{"formula": "BaYAuSe2S", "sg": "Cmcm", "xc": "r2SCAN+rVV10", "zz component of the Se electric-field-gradient tensor in its principal axis system [×10²¹ V/m²]": 18.0, "η_Q(Se)": 0.09, "zz component of the S electric-field-gradient tensor in its principal axis system [×10²¹ V/m²]": -6.14, "η_Q(S)": 0.85, "S quadrupolar coupling magnitude [MHz]": 10.3, "highest-frequency S NQR line [MHz]": 5.74}
{"formula": "Ti5Ge2Sb", "sg": "I4/mcm, No. 140", "xc": "r2SCAN meta-GGA", "zz component of the Ge electric-field-gradient tensor in its principal axis system [×10²¹ V/m²]": 8.26, "η_Q(Ge)": 0.37, "Ge quadrupolar coupling magnitude [MHz]": 39.2, "highest-frequency Ge NQR line [MHz]": 6.45, "zz component of the Sb electric-field-gradient tensor in its principal axis system [×10²¹ V/m²]": 6.37, "η_Q(Sb)": 0.00}